{"compound": "CdCl2-type cadmium(II) bromide", "system": "isolated sheet, 3 monolayers", "method": "PBE+D3(BJ)", "average nearest-neighbor distance [angstrom]": 2.794, "out-of-plane distance between the outermost atoms [angstrom]": 15.85, "mean layer spacing [angstrom]": 6.338}
{"compound": "rhombohedral AsBrZn2(11-20) surface", "space_group": "R3m", "system": "10.1 Å thick", "method": "LDA", "average nearest-neighbor distance [angstrom]": 2.367, "geometric slab thickness excluding atomic radii [angstrom]": 8.869, "minimum interatomic distance [angstrom]": 2.289}
{"compound": "cubic niobium metal(110) surface", "space_group": "Im-3m", "system": "14.0 Å thick", "method": "PBE", "average nearest-neighbor distance [angstrom]": 2.799, "geometric slab thickness excluding atomic radii [angstrom]": 11.48, "minimum interatomic distance [angstrom]": 2.775}
{"compound": "Mn2P2S5Se", "system": "isolated sheet", "method": "PBEsol", "remark": "not the ground state", "average nearest-neighbor distance [angstrom]": 2.157, "out-of-plane distance between the outermost atoms [angstrom]": 3.346, "b [angstrom]": 10.38, "mean Se NN distance [angstrom]": 2.195, "mean S NN distance [angstrom]": 2.043}
{"compound": "WGeSi", "space_group": "I4mm", "system": "(110) surface, 11.5 Å film", "method": "PBEsol", "average nearest-neighbor distance [angstrom]": 2.551, "geometric slab thickness excluding atomic radii [angstrom]": 9.572, "minimum interatomic distance [angstrom]": 2.483}
{"compound": "NbTiO4", "space_group": "Cmmm", "system": "(010) surface, 6.8 Å film", "method": "PBE", "average nearest-neighbor distance [angstrom]": 1.921, "geometric slab thickness excluding atomic radii [angstrom]": 6.245, "minimum interatomic distance [angstrom]": 1.867}
{"compound": "orthorhombic HfMoP2(010) surface", "space_group": "Imm2", "system": "5.1 Å thick", "method": "PBE", "average nearest-neighbor distance [angstrom]": 2.447, "geometric slab thickness excluding atomic radii [angstrom]": 3.468, "minimum interatomic distance [angstrom]": 2.397}
{"compound": "PdPtSbSn", "space_group": "P3m1", "system": "(11-20) surface, 6.2 Å film", "method": "PBEsol", "average nearest-neighbor distance [angstrom]": 2.632, "geometric slab thickness excluding atomic radii [angstrom]": 4.210, "minimum interatomic distance [angstrom]": 2.602}
{"compound": "anti-Ruddlesden-Popper Sr4Sb2O", "space_group": "I4/mmm", "system": "(100) surface, 4.9 Å film", "method": "PBEsol", "average nearest-neighbor distance [angstrom]": 2.777, "geometric slab thickness excluding atomic radii [angstrom]": 3.122, "minimum interatomic distance [angstrom]": 2.467}
{"compound": "orthorhombic PdSn4(001) surface", "space_group": "Ccce", "system": "9.6 Å thick", "method": "PBEsol", "average nearest-neighbor distance [angstrom]": 2.691, "geometric slab thickness excluding atomic radii [angstrom]": 8.549, "minimum interatomic distance [angstrom]": 2.658}
{"compound": "rhombohedral ordered AlTe0.5Se0.5", "space_group": "R3m", "system": "isolated sheet, 1-layer", "method": "PBE+D3(BJ)", "average nearest-neighbor distance [angstrom]": 2.551, "out-of-plane distance between the outermost atoms [angstrom]": 5.023, "cell length a [angstrom]": 3.901}
{"compound": "rhombohedral Al4Ir2NiRu(10-10) surface", "space_group": "R-3m", "system": "6.0 Å thick", "method": "PBEsol", "average nearest-neighbor distance [angstrom]": 2.464, "geometric slab thickness excluding atomic radii [angstrom]": 4.825, "minimum interatomic distance [angstrom]": 2.295}
{"compound": "trigonal HfN3Zr2(10-10) surface", "space_group": "P-3m1", "system": "5.5 Å thick", "method": "PBEsol", "average nearest-neighbor distance [angstrom]": 2.074, "geometric slab thickness excluding atomic radii [angstrom]": 4.230, "minimum interatomic distance [angstrom]": 2.023}
{"compound": "monoclinic MoSe4Ta", "space_group": "Cm", "system": "isolated sheet, 1-layer", "method": "PBE+D3(BJ)", "average nearest-neighbor distance [angstrom]": 2.558, "out-of-plane distance between the outermost atoms [angstrom]": 3.364, "cell length a [angstrom]": 3.366, "b [angstrom]": 5.843}
{"compound": "monoclinic yttrium hafnate(010) surface", "space_group": "C2/m", "system": "9.4 Å thick", "method": "PBEsol", "average nearest-neighbor distance [angstrom]": 1.999, "geometric slab thickness excluding atomic radii [angstrom]": 8.223, "minimum interatomic distance [angstrom]": 1.924}
{"compound": "orthorhombic ordered Ge0.5Sn0.5O2(100) surface", "space_group": "Cmmm", "system": "9.8 Å thick", "method": "PBE", "average nearest-neighbor distance [angstrom]": 1.929, "geometric slab thickness excluding atomic radii [angstrom]": 9.257, "minimum interatomic distance [angstrom]": 1.824}